Simulation summary

According to transition-state theory on rev-vdW-DF2//r²SCAN+rVV10, the reaction Hf(NMe2)4 → Hf(NMe2)3* + NMe2* (Hf(NMe2)4 = tetrakis(dimethylamido)hafnium) at a full inhibitor layer of octylphosphonic acid (bound by OctPO3H2 → PC8H18O3* + ½ H2; 5.4 per nm²), less one molecule per cell, on bare (111) face of copper (1.48 nm² cell, gas at 10 Pa) (remark: not checked against measurements; a surface atom is drawn up, over an unknown barrier; from a constrained structure, not a true saddle; its electronic state is in doubt; the inhibitors move aside, over an unknown barrier; the reference layer relaxed to a lower form; with estimated vibrations) has a log10(k/s⁻¹) from the adsorbed state at 250 °C of -37.7.